{"compound": "AgAl2CuS4", "space_group": "I-42m, #121", "system": "biaxially strained by +0.5% in the (001) plane", "method": "HSE06 hybrid DFT", "strain perpendicular to the (001) plane [%]": -0.651}
{"compound": "CuFSeSr", "space_group": "P4/nmm, #129", "system": "biaxially strained by +0.75% in the (001) plane", "method": "r2SCAN meta-GGA", "strain perpendicular to the (001) plane [%]": -0.850}